reaction Hf(N(CH3)2)CpN* → Hf(N(CH3)2)(Cp)* + N* on Hf/N-terminated HfN(100) by optB88-vdW//rev-vdW-DF2 (remark: this method puts whole depositions too far uphill) → reaction energy with each species adsorbed separately 2.22 eV
regular Si-Si bond with added 2 H near the interface of SiO2 on relaxed Si0.5Ge0.5(001), 0.7 Å into the Si0.5Ge0.5 from interface 2 by r2SCAN (remark: one site in one model; not checked against measurements) → binding energy of 2 H relative to free atoms (positive = bound), in charge state 0 before and after 4.76 eV, E_b(2 H), free-atom reference, positive if bound, E_F at E_V(Si0.5Ge0.5) 4.76 eV, energy released on binding 2 free H atoms, E_F at mid-gap of Si0.5Ge0.5 4.76 eV, binding energy relative to 2 free H atoms (positive if bound), Fermi level at the CBM of Si0.5Ge0.5 4.76 eV
Ta at the Cu/SiO2 coincidence phase boundary, (111) plane of Cu against the O-terminated (0001) plane of α-quartz SiO2, one solute atom per 0.66 nm², matched at 4:1 surface cells, rotated by 0°, SiO2 strained by 2.8% and 2.8% by r2SCAN (remark: not checked against measurements; an idealized interface, with no sites tried inside the SiO2; may depend strongly on the coverage) → ΔE_seg for the most stable segregation site, bulk Cu substitutional reference (negative = attractive) -2.93 eV
β-phase PbF2(111), reaction Pb(OCH3)* + F* + Si(CH3)3(OCH3)(g) → Pb(OCH3)2* + SiF(CH3)3(g) at a top Pb atom (originally bonded to 7 F), 1.35 nm² cell by r2SCAN+rVV10 (remark: not checked against measurements; may include a rearrangement of the surface) → ΔE_rxn for the ligand-uptake step 0.12 eV
zincite (zinc(II) oxide), N–Li defect pair (N_O–Li_i), charge +1, spin 1/2, about Cs symmetry, nucleus: Zn with 3 O at 1.97 to 2.00 Å and 1 N at 1.98 Å, 1.98 Å from the atom with the most spin by PBEsol on HSE06 geometries (remark: the isotropic part lacks core polarization) → isotropic hyperfine coupling constant of ⁶⁷Zn -4.33 MHz, Zn-67 anisotropic HFCC A_dip (A∥ = A_iso + 2A_dip) 5.17 MHz
hafnium zirconate (Pc, no. 7), La–Y defect pair (La_Hf–Y_Zr), polar orthorhombic phase, Hf and Zr in alternate (001) planes, charge -1, spin 1/2, about C1 symmetry, nucleus: O with 2 Hf at 2.13 to 2.20 Å, 1 Zr at 2.27 Å and 1 O at 2.28 Å, with the most spin by r2SCAN on HSE06 geometries (remark: this charge is never the stable one; the defect's images may have set the spin's place; in a test radical the isotropic part was over 25% off the all-electron value) → isotropic hyperfine interaction with the oxygen-17 nucleus -80.3 MHz, anisotropic ¹⁷O hyperfine coupling constant b (A∥ = a + 2b) -80.4 MHz
Sn substituting for Cu at the Σ5 (310)[001] symmetric tilt grain boundary in θ-CuAl2, substituting for Cu 2.0 Å from the boundary plane, one solute atom per 0.91 nm² by r2SCAN (remark: not checked against measurements) → solute binding energy relative to a substitutional site in bulk CuAl2, negative if bound -0.34 eV
CaF2 (Fm-3m), cleavage on the (100) plane, fluorite-type structure, with a stepped cut in a cell of 3.84 × 7.69 Å by r2SCAN+rVV10 on r2SCAN geometries (remark: not checked against measurements; may depend on the slab's thickness) → relaxed work of separation W_sep for the lowest-energy structure found with r2SCAN (both surfaces combined) 2.20 J/m^2
am-HfO2 with a surface OH concentration of 6.7 per nm², N atom (bonded to 2 H and C, and to Hf of the surface) of intact adsorbed tBuNH2, coverage 0.84 per nm² by PBEsol ΔSCF on r2SCAN+rVV10 geometries (remark: not checked against measurements; one small patch, and a learned potential made the glass) → core-level N 1s binding-energy shift (relative to N bonded to 2 H and C in gaseous tBuNH2) -0.43 eV
an O vacancy with added 2 F near the interface of Si4O5N2 on Si(001), 0.6 Å into the amorphous Si4O5N2 from interface 1 by HISS (remark: one site in one model; shallow levels aren't counted; its depth differs with its charge) → charge state of lowest formation energy over the whole Si band gap 0.00 e
beta-Ga2O3 (010) (clean surface), surface Ga atom (bonded to 3 O, and to Cl of the adsorbate; 0.1 Å below the adsorbate-free surface's top heavy atom; Ga-O 1.81 to 1.87 Å, Ga-adsorbate Cl 2.31 Å) beside reacted SiMe3Cl (split into C3H9Si (on O) and Cl (on Ga)), coverage 0.73 per nm² by PBEsol ΔSCF on r2SCAN+rVV10 geometries (remark: its lab check passed, but had no case like this; the surface is metastable, as it has a lower form; other products may be lower) → Ga 2p3/2 chemical shift referenced to the substrate's own Ga 2p3/2 line 0.86 eV
the reaction Mo(PF3)6(g) + 6 (CH3)2NNH2(g) → Mo(s) + 12 HCN(g) + 6 PH3(g) + 18 HF(g) by rev-vdW-DF2 (remark: this method missed its lab check, putting depositions too far uphill) → free energy of reaction, ΔG_r, at 300 °C and a partial pressure of 1 bar for each gas 0.37 eV
hexagonal lanthanum(III) oxide, Ni replacing La (Ni_La), charge -1, spin 1, about C3v symmetry, nucleus: O with 5 La at 2.41 to 2.81 Å, 3.56 Å from the atom with the most spin, mean of 3 alike by r2SCAN on HSE06 geometries → C_Q(¹⁷O) 1.22 MHz, local spin population from Voronoi analysis 0.004 electrons
interstitial H near the polar-face SiO2/4H-SiC interfaces, model 3, 5.0 Å into the amorphous SiO2 from interface 1, the Si face, (0001), of 4H-SiC against SiO2, bonded to 1 O at charge +1, bonded to 1 Si at charge -1 by TASK (remark: one site in one model; shallow levels aren't counted) → stable charge state q at E_F = E_V (4H-SiC) 1 e, stable charge state for E_F at the 4H-SiC conduction band minimum -1 e
amorphous InGaZnO4 with 6.9 OH per nm², band of the bend of OH bonded to Ga and In (mixed with the bend of NH bonded to C and Si; the lower in wavenumber of 2 such; one mode per cell) at the reacting site before the step O-H* + O-SiH2(NHtBu)* → (O)2SiH2* + tBuNH2 (earlier: SiH2(NHtBu)2 binds at O-H and loses NHtBu as tBuNH2), 1.2 nm² cell by rev-vdW-DF2 (remark: such values missed their lab check in r2SCAN+rVV10; one small patch, and a learned potential made the glass) → ω_harm 669 1/cm
titanium disilicide (Fddd, no. 70), C54 structure, axes b < a < c, in uniaxial strain normal to (010), lateral lattice held by r2SCAN (remark: past the first instability in r2SCAN) → in-plane normal stress along [100] at maximum stress (tension positive) 1.04 GPa, in-plane normal stress perpendicular to [100] at maximum stress (tension positive) 9.92 GPa, shortest interatomic distance d(Ti–Si) at the highest stress for pairs that were neighbours before straining 2.65 angstrom, longest Ti-Si distance at maximum stress among pairs that are neighbours in the undeformed lattice 3.17 angstrom, shortest interatomic distance d(Si–Si) at the highest stress for pairs that were neighbours before straining 2.66 angstrom, max. Si-Si interatomic distance at max. stress (zero-strain neighbor list) 3.15 angstrom